{"compound": "Zn2SnO4 (P4122):Ti_Sn 12.5%, 1.5×10²¹ cm⁻³", "system": "periodic array of neutral dopants, at the undoped r2SCAN lattice, no spin-orbit coupling", "method": "HSE06 on r²SCAN geometries", "remark": "this method missed its lab check; other states lie between the host-like edges", "calculated doping-induced band gap change between the host-like band edges [eV]": 0.159}